A neutral Ba interstitial in Ba3Fe2O5Te (P4/mmm) (33-atom cell) was studied in DFT-HSE06 (remark: not the ground state), where its net magnetic moment of the simulation cell (spin only) equals 28 μB and its maximum spin magnetic moment on a single atom equals 4.029 μB. Al substituting for Si in CdSnSiO5 (C2/c) (1 in 4) was studied in HLE17, where its net magnetic moment of the simulation cell (spin only) equals 0.999 μB and its maximum spin magnetic moment on a single atom equals 0.254 μB. Within DFT-PBEsol, Hf_Fe in CuAl2-type iron digermanide (1 in 8) (remark: doubtful) is found to have a net magnetic moment of the simulation cell (spin only) of 8.249 μB. F_O (next to 2 Sc) in La3ScO6 (#38) (1 in 18) was studied in DSH, where its net magnetic moment of the simulation cell (spin only) equals 1 μB and its maximum spin magnetic moment on a single atom equals 0.100 μB. Within r2SCAN+D3(BJ), a neutral Cd vacancy (site 2 of 2) in Mg2CdZnO4 (Pm) (32-atom cell) is found to have a net magnetic moment of the simulation cell (spin only) of 1.996 μB and a maximum spin magnetic moment on a single atom of 0.510 μB. Within r2SCAN+D3(BJ)-ATM, Ru_V in scheelite-type yttrium orthovanadate (#88) (1 in 4) is found to have a net magnetic moment of the simulation cell (spin only) of 1 μB and a maximum spin magnetic moment on a single atom of 0.513 μB. Within DFT-r2SCAN, a neutral Ba interstitial in Ba4SrAu2O8 (I4/mmm) (30-atom cell) is found to have a net magnetic moment of the simulation cell (spin only) of 1.992 μB and a maximum spin magnetic moment on a single atom of 0.443 μB. Within DFT-HSE06, Cd_Ge in kesterite copper zinc germanium sulfide (1 in 4) (remark: doubtful) is found to have a net magnetic moment of the simulation cell (spin only) of 0.250 μB and a maximum spin magnetic moment on a single atom of 0.063 μB.